Calculated properties

A loss peak (mostly the umbrella of CH3 bonded to Si) in the infrared difference spectrum (after less before, reacting groups only, field normal to the surface, 20 cm-1 line width) of the step O-SiMe3* + WF6 → O-WF5* + SiMe3F (earlier: SiMe3(NMe2) binds at O-H and loses NMe2 as HNMe2) on hydroxylated (101) face of α-cristobalite SiO2 with 4.9 OH nm⁻² present as single silanols (cell area 1.6 nm²) was studied in r2SCAN+rVV10 (remark: such values missed their lab check in r2SCAN+rVV10; the product may have lower forms), where its vibrational frequency in the harmonic approximation equals 1275 cm-1.